Computed values

At the DFT (r2SCAN) level, SrCa<sub>2</sub>Co<sub>3</sub>N<sub>3</sub> (Cmmm, No. 65) shows a bulk modulus of 98 GPa.
According to DFT (r2SCAN), scandium monosilicide (I4<sub>1</sub>/amd, No. 141) has a bulk modulus of 106 GPa.